Calculated properties

- Sc2WO6 in Pbcn, #60: r2SCAN+U V/N 11.5 Å³/atom